Simulation summary

- alpha-Al2O3 (R-3c), Al-site Bi, charge +1, spin 1/2, about C3 symmetry, nucleus: Al with 6 O at 1.84 to 2.01 Å, 2.93 Å from the atom with the most spin: DD-PBE0 on HSE06 geometries e²qQ/h of ²⁷Al 4.05 MHz, N↑ − N↓ in the atom's Voronoi cell -0.001 electrons
- 2H-AlN, nearest-neighbor Hf_Al–Ti_Al pair, charge -1, spin 3/2, about C1 symmetry, nucleus: Al with 4 N at 1.85 to 1.92 Å, 2.93 Å from the atom with the most spin: r2SCAN on HSE06 geometries (remark: the ground state is unsure) e²qQ/h of ²⁷Al -3.97 MHz, N↑ − N↓ in the atom's Voronoi cell 0.113 electrons